Simulation summary

At the r2SCAN level, SrYSc2Si2S2 (Pmmn) shows a net magnetic moment of 0.00 μB per atom. According to r2SCAN, CaCoN (P42/mmc, No. 131) has a volume of 14.9 Å³ per atom. At the r2SCAN+rVV10 level, K2Th3As3S2 (I4/mmm, No. 139) shows a formation energy of -1.59 eV per atom. At the r2SCAN level, the (310) surface plane of Ti3Si2 (P4/mbm, No. 127) shows a surface energy of 2.37 J/m².